formula & system & theory & remark & change in ionisation energy from the bare film (from the bulk band edge, mean of both faces) [eV] \\
\hline
a free-standing (010) film of 6 cation layers cut from polar orthorhombic (Pca21) ZrO2 & polar axis c, with 2 NH3 taken up on each face per 27 Å² cell & one-shot HSE06 on r2SCAN+rVV10 orbitals and geometries & not checked against measurements; sensitive to the arrangement of H & -2.32 \\